DFT results

Q: What does HSE06 give for Rb2GeSb2 [Ibam, No. 72] (using the Rb2SnSb2 cell parameters)?
A: The elastic Debye temperature θD is 129.6 K.